compound  space group  method  remark  formation energy from the elements [eV atom⁻¹]
cubic Na₃LiTe₂  Pn3̄m, No. 224  PET-OMAD-S (machine-learned potential)  -  -0.90
ScAlGaN3  P3m1  LDA  -  -1.37
trigonal HfTaCN  P3m1, No. 156  GGA-PBEsol  -  -1.17
BeMoO4  F-43m  GGA-PBEsol  -  -2.29
tetragonal BGaAl₂N₄  I4̄, No. 82  GGA-PBEsol  -  -1.09
tetragonal TaSi₂C₃  I4̄m2, No. 119  rSCAN  doubtful: it includes the strain energy of another functional's geometry  0.00
rock-salt yttrium monoselenide  -  LDA  -  -1.92
tetragonal NbTiN₂  P4/nmm, No. 129  GGA-PBEsol  -  -1.54
fluorite-type PtGa2  Fm-3m  PET-MAD-S 1.6 (machine-learned potential)  -  -0.63
hexagonal Au₂AgSn  P6̄m2, No. 187  r²SCAN  -  0.00
trigonal AgCuSn₂  P3m1, No. 156  GGA-PBE  doubtful: it includes the strain energy of another functional's geometry  0.23
cubic Ca₃GeN  Pm3̄m, No. 221  GGA-PBEsol  -  -0.80
tetragonal HfSnC₂  P4̄m2, No. 115  PET-MAD-S 1.6 (machine-learned potential)  -  0.19
CuPt-ordered InAlP₂  R3m, No. 160  GGA-PBE  -  -0.41
hexagonal NbWCo₆  P6̄m2, No. 187  GGA-PBEsol  -  -0.19
tetragonal CdZn₂SeTe₂  I4̄m2, No. 119  GGA-PBE  -  -0.42
hexagonal YZnSn  P6₃/mmc, No. 194  GGA-PBEsol  -  -0.60
C15 CaPt₂  Fd3̄m, No. 227  GGA-PBEsol  -  -0.92
HfMoCP  P3m1  PW91  -  -0.51
orthorhombic HfScCo₄Si₄  Cmmm, No. 65  GGA-PBEsol  -  -0.85
Ti2NbCN2  I4mm  PET-OMAD-S (machine-learned potential)  -  -1.43
cubic TaWMoRu  F4̄3m, No. 216  r²SCAN  doubtful: it includes the strain energy of another functional's geometry  -0.10
NbCu2Ir  P4/mmm  GGA-PBEsol  -  -0.02
hexagonal TaZrC₂  P6̄m2, No. 187  r²SCAN  -  -0.28